Simulation summary

In on Si's site near the interface of amorphous SiO2 on amorphous InGaZnO4 (model 2), 3.0 Å into the amorphous SiO2 from interface 1, at a site bonded to 4 O by HSE06 (remark: one site in one model; this method missed its lab check) → isotropic O-17 hyperfine coupling of the atom with the most spin (charge state 0) -85.1 MHz
O_i near the HfO₂/GaN(0001) interface, interface 1: Ga-polar GaN (0001) vs. amorphous HfO₂, site 3.5 Å inside the HfO₂, bonded to 3 Hf + 1 O when charged 0, to 4 Hf when charged -2 by HSE06 (remark: one site in one model; this method missed its lab check) → isotropic O-17 hyperfine coupling of the atom with the most spin (charge state -1) -95.9 MHz
zinc substituting for hafnium near the interface of amorphous HfO₂ on amorphous InGa₃Zn₂O₈, 7-coordinated site (all O) in amorphous HfO₂, 5.6 Å away from interface 2 by HSE06 (remark: one site in one model; this method missed its lab check) → isotropic O-17 hyperfine coupling of the atom with the most spin (charge state +1) -44.6 MHz
O interstitial near the amorphous HfO₂/amorphous Al₂O₃ interface, in amorphous Al₂O₃, 1.9 Å from interface 1, coordinated by 1 Al and 2 Hf in charge state +2 and by 2 Al and 1 Hf in charge state -2 by HSE06 (remark: one site in one model; the defect moves or rebonds away from this site; its depth differs with its charge; this method missed its lab check) → isotropic O-17 hyperfine coupling of the atom with the most spin (charge state -1) -49.1 MHz